Calculated properties

crystal & space group & method & remark & magnetization M [μB per atom] \\
\hline
La$_3$RuN$_5$ & I4/mcm & r2SCAN+rVV10 & - & 0.00 \\
TlBi & P2$_1$/m & r²SCAN & - & 0.00 \\
Al$_5$Nb$_3$O$_{12}$ & P6$_3$/m & r²SCAN & - & 0.00 \\
V$_2$O$_5$ (vanadium pentoxide) & P4 & r2SCAN+rVV10 & - & 0.00 \\
Na$_6$Cu$_3$ZrTi$_2$O$_{12}$ & C2/m & r²SCAN & - & 0.00 \\
MgSi$_2$C$_2$ & P-6m2 & r²SCAN & - & 0.00 \\
CoTiN$_2$ & C2/m & r²SCAN & the magnetic order is undecided & 0.00 \\
LuAlTeO$_6$ & P312 & r²SCAN & - & 0.00 \\
Bi$_3$Rh$_3$O$_{11}$ & P-1 & r²SCAN & the magnetic order is undecided & 0.12 \\
KNbSe$_2$ & Cm & r2SCAN+rVV10 & - & 0.00 \\
Sr2SiSb4 & I-42d & r²SCAN & - & 0.00 \\
Gd$_6$BeI$_{12}$ & R-3 & r²SCAN & - & 0.00 \\
TlBa$_2$Sr$_2$V$_3$O$_{12}$ & P2$_1$/m & r²SCAN & - & 0.00 \\
Zn$_2$GeSiN$_4$ & I-4 & r²SCAN & - & 0.00 \\
Ra$_2$HfO$_4$ & I4/mmm & r²SCAN & - & 0.00 \\
Ti$_9$Ge$_5$Si$_2$ & I-42m & GGA-PBEsol & - & 0.00 \\
BaCo(SO4)2 & P-3 & r2SCAN+U & - & 0.00 \\
rock-salt CaTe & Fm-3m & r2SCAN+rVV10 & - & 0.00 \\
WRuB$_4$ & P-6m2 & r²SCAN & - & 0.00 \\
Ba$_3$Dy$_2$Ag$_2$O$_5$Te$_2$ & Cmcm & r2SCAN+rVV10 & 4f moments left out & 0.00 \\
SrPd2Al2 & I4/mmm & GGA-PBEsol & - & 0.00 \\
IrGe & Pnma & revTPSS & - & 0.00 \\
IrGaSi & Cmce & r²SCAN & - & 0.00 \\
Ag$_6$MoSiO$_8$ & I4$_1$/amd & r²SCAN & - & 0.00 \\
Pt$_3$Bi$_2$S$_2$ & I2$_1$3 & r²SCAN & - & 0.00 \\
La$_2$Tm$_6$CP$_6$ & Fm-3m & r²SCAN & 4f moments left out & 0.07 \\
CrF$_3$ (chromium(III) fluoride) & Cmcm & r2SCAN+U & - & 0.00 \\
LiScAl$_2$ & Fm-3m & r2SCAN+rVV10 & - & 0.00 \\
Zn$_2$HfSnN$_4$ & Pc & GGA-PBEsol & - & 0.00 \\
ScC (scandium monocarbide) & R-3c & r²SCAN & - & 0.00 \\
Cs$_4$Al$_2$O$_4$(O$_2$) & P2/m & r²SCAN & - & 0.00 \\
Bi$_2$Hg$_4$TaF$_{12}$ & P1 & r2SCAN+rVV10 & - & 0.00 \\